First-principles data

Q: What does TASK on r2SCAN+rVV10 geometries give for 2H-MoTe₂ (P63/mmc) with a substitutional Ti_Mo density of 5.4×10²⁰ cm⁻³ (4.17% of the Mo sublattice) (no SOC, bulk layered, periodic neutral dopants at the undoped r2SCAN+rVV10 lattice constants, mm2 site) (remark: not checked against measurements; another form is close in energy, and other methods may prefer it)?
A: The energy of the conduction valley at K relative to the band edge (undoped host) is 0.027 eV, the change on doping in the energy of the conduction valley at K relative to the band edge is 0.025 eV, the depth of the valence valley at K below the valence band edge (undoped host) is 0.038 eV and the change on doping in the depth of the valence valley at K below the valence band edge is -0.033 eV.